## InGa3AsSb3 (Cm)
DFT-PBEsol results
min. optical phonon freq. at Γ (imag. as negative): 36.59 cm-1

## LiIrSe2 (No. 164), on the lattice of LiIrS2
DFT (LDA) results
min. optical phonon freq. at Γ (imag. as negative): 188.9 cm-1

## Na3TeF (No. 221)
DFT-PBEsol results
min. optical phonon freq. at Γ (imag. as negative): 108.6 cm-1
average ε∞: 4.190
long-wavelength index of refraction (isotropic average): 2.047
refractive index difference ne − no: 0.000

## 1T-palladium diselenide, +1% uniaxial strain along [0001]
rev-vdW-DF2 results
min. optical phonon freq. at Γ (imag. as negative): 121.3 cm-1

## Li2CdGeS2Se2 (No. 5)
DFT-r2SCAN results
min. optical phonon freq. at Γ (imag. as negative): 66.35 cm-1
average ε∞: 5.143
long-wavelength index of refraction (isotropic average): 2.268

## MoAu2Cu (No. 99)
SevenNet-l3i5 (machine-learned potential) results
min. optical phonon freq. at Γ (imag. as negative): 46.41 cm-1

## PtCu2Ga (P4/mmm)
MACE-MPA-0 (machine-learned potential) results
min. optical phonon freq. at Γ (imag. as negative): 101.9 cm-1

## tetragonal yttrium dicarbide (No. 139), -1% biaxial strain in the (001) plane
DFT-r2SCAN results
min. optical phonon freq. at Γ (imag. as negative): 345.5 cm-1

## Cd2Zn3S2Te3 (No. 160), +2.4% biaxial strain in the (0001) plane
Stillinger-Weber (force field) results
min. optical phonon freq. at Γ (imag. as negative): 35.87 cm-1

## Mg2Cd4S3Se3 (No. 156), at 4.5 GPa
DFT-PBEsol results
min. optical phonon freq. at Γ (imag. as negative): 19.13 cm-1

## black P (Cmce), -0.75% uniaxial strain along [100]
rVV10 results
min. optical phonon freq. at Γ (imag. as negative): 131.0 cm-1

## CaSc2ZrO6 (No. 146), +1.2% shear strain between [11-20] and [0001]
DFT-r2SCAN results
min. optical phonon freq. at Γ (imag. as negative): 175.8 cm-1
average ε∞: 4.173
long-wavelength index of refraction (isotropic average): 2.043

## BaCdIn3 (No. 119), +2% uniaxial strain along [100]
DFT-r2SCAN results
min. optical phonon freq. at Γ (imag. as negative): 26.42 cm-1

## Mg2PbSiPAs3 (No. 1)
DFT-r2SCAN results
min. optical phonon freq. at Γ (imag. as negative): 66.90 cm-1

## Cu7Si (Fm-3m), +1% uniaxial strain along [110], other dimensions held
DFT-HSE06 results
min. optical phonon freq. at Γ (imag. as negative): 77.04 cm-1

## Cd2Hg2ZnS5 (R3m), -0.75% biaxial strain in the (0001) plane
DFT-r2SCAN results
min. optical phonon freq. at Γ (imag. as negative): 18.22 cm-1

## ilmenite-type sodium metaniobate
DFT-r2SCAN results
min. optical phonon freq. at Γ (imag. as negative): 165.6 cm-1
isotropic average of the lattice thermal conductivity tensor at 300 K: 5.090 W/mK
in-plane (⊥ c) lattice thermal conductivity at 300 K: 6.138 W/mK
phonon thermal conductivity along the c-axis at 300 K: 2.993 W/mK
mean phonon thermal conductivity κph at 300 K, excluding phonon-isotope scattering: 5.091 W/mK

## BeLi2SiTe4 (No. 82)
DFT-r2SCAN results
min. optical phonon freq. at Γ (imag. as negative): 55.30 cm-1
isotropic average of the lattice thermal conductivity tensor at 300 K: 6.616 W/mK
in-plane (⊥ c) lattice thermal conductivity at 300 K: 6.080 W/mK
phonon thermal conductivity along the c-axis at 300 K: 7.689 W/mK
mean phonon thermal conductivity κph at 300 K, excluding phonon-isotope scattering: 6.856 W/mK

## Z phase (TaCrN), +1.5% biaxial strain in the (001) plane
DFT-HSE06 results
min. optical phonon freq. at Γ (imag. as negative): 109.5 cm-1

## BaNiO2 (No. 63), +1.2% shear strain between [001] and [010]
rigid-ion Morse (force field) results
remark: doubtful: it relaxed to a cell whose proportions differ from the given one's by over 8%
min. optical phonon freq. at Γ (imag. as negative): 52.56 cm-1

## V2W (I4/mmm), on the lattice of Ta2W
DFT-HSE06 results
min. optical phonon freq. at Γ (imag. as negative): 106.9 cm-1

## HfTiCu (No. 129)
DFT-r2SCAN results
min. optical phonon freq. at Γ (imag. as negative): 75.48 cm-1

## MgZnSn2As4 (I-4), -1% biaxial strain in the (100) plane
DFT-r2SCAN results
min. optical phonon freq. at Γ (imag. as negative): 63.93 cm-1

## LaYCuZn (No. 216), on the lattice of LaYAgZn
PET-OMat-S (machine-learned potential) results
min. optical phonon freq. at Γ (imag. as negative): 59.35 cm-1

## WRu (No. 51), on the lattice of WPt
DFT-PBEsol results
min. optical phonon freq. at Γ (imag. as negative): 50.41 cm-1

## Sn3Te2Se (No. 164)
PET-OMat-S (machine-learned potential) results
min. optical phonon freq. at Γ (imag. as negative): -33.97 cm-1

## Sn3S2Se4 (No. 164), +4.5% biaxial strain in the (0001) plane
rVV10 results
remark: doubtful: it relaxed to a cell whose proportions differ from the given one's by over 8%
min. optical phonon freq. at Γ (imag. as negative): 22.80 cm-1

## In2AlP3 (Cm)
DFT-PBEsol results
min. optical phonon freq. at Γ (imag. as negative): 37.04 cm-1

## alpha-stannous sulfide, +1% biaxial strain in the (100) plane
DFT-r2SCAN results
min. optical phonon freq. at Γ (imag. as negative): 39.40 cm-1
isotropic average of the lattice thermal conductivity tensor at 300 K: 2.520 W/mK
mean phonon thermal conductivity κph at 300 K, excluding phonon-isotope scattering: 2.584 W/mK
experiment: unstrained SnS (Pnma): thermal conductivity 3.03 W/(m K) (single crystal, 298 K, lattice part, before Se alloying)

## TiMn2O6 (No. 162)
SevenNet-0 (machine-learned potential) results
remark: not the ground state
min. optical phonon freq. at Γ (imag. as negative): 131.7 cm-1

## CaZnBi (No. 139)
DFT-HSE06 results
min. optical phonon freq. at Γ (imag. as negative): -59.36 cm-1

## LaFClI (No. 160), -0.75% biaxial strain in the (0001) plane
r2SCAN+D3(BJ) results
min. optical phonon freq. at Γ (imag. as negative): 80.39 cm-1